Computed values

When Pd2LaB2C [I4/mmm, tetragonal] is calculated with DFT-r2SCAN, the states at the Fermi level per eV per atom of its element (La 5d) is 0.53, the states at the Fermi level per eV per atom of its element (La 4f) is 0.069, the states at the Fermi level per eV per atom of its element (Pd 4d) is 0.30, the states at the Fermi level per eV per atom of its element (B 2p) is 0.24 and the states at the Fermi level per eV per atom of its element (C 2p) is 0.041.

We ran DFT-r2SCAN on Al3GaAg4Ca2 [P-4m2, tetragonal] and found that its states at the Fermi level per eV per atom of its element (Ca 3d) is 0.46, its states at the Fermi level per eV per atom of its element (Ag 4d) is 0.066, its states at the Fermi level per eV per atom of its element (Ga 4s) is 0.046, its states at the Fermi level per eV per atom of its element (Ga 4p) is 0.47 and its states at the Fermi level per eV per atom of its element (Al 3p) is 0.66.

When Al5CuY6 [Cmmm, orthorhombic] is calculated with DFT-r2SCAN, the states at the Fermi level per eV per atom of its element (Y 4d) is 0.61, the states at the Fermi level per eV per atom of its element (Cu 3d) is 0.19 and the states at the Fermi level per eV per atom of its element (Al 3p) is 0.20.

When RhCr3Te8 [R-3m, rhombohedral] is calculated with r2SCAN+rVV10, the states at the Fermi level per eV per atom of its element (Cr 3d) is 0.30, the states at the Fermi level per eV per atom of its element (Rh 4d) is 0.52, the states at the Fermi level per eV per atom of its element (Te 5s) is 0.010 and the states at the Fermi level per eV per atom of its element (Te 5p) is 0.46.

When Al9NiBa [P6_3/mmc, hexagonal] is calculated with DFT-r2SCAN, the states at the Fermi level per eV per atom of its element (Ba 5d) is 0.42, the states at the Fermi level per eV per atom of its element (Ni 3d) is 0.26 and the states at the Fermi level per eV per atom of its element (Al 3p) is 0.20.

When Ti3CTe3 [P2_1/m, monoclinic] is calculated with r2SCAN+rVV10, the states at the Fermi level per eV per atom of its element (Ti 3d) is 0.64, the states at the Fermi level per eV per atom of its element (C 2p) is 0.033, the states at the Fermi level per eV per atom of its element (Te 5s) is 0.005 and the states at the Fermi level per eV per atom of its element (Te 5p) is 0.19.

We ran r2SCAN+rVV10 on Pb2AgCl6 [P4_2/mnm, tetragonal] and found that its states at the Fermi level per eV per atom of its element (Ag 4d) is 1.21, its states at the Fermi level per eV per atom of its element (Pb 6s) is 0.36, its states at the Fermi level per eV per atom of its element (Pb 6p) is 0.033 and its states at the Fermi level per eV per atom of its element (Cl 3p) is 0.57.

When Pt5NiMn4 [Pmmm, orthorhombic] is calculated with DFT-r2SCAN, the states at the Fermi level per eV per atom of its element (Mn 3d) is 0.17, the states at the Fermi level per eV per atom of its element (Ni 3d) is 1.60 and the states at the Fermi level per eV per atom of its element (Pt 5d) is 0.32.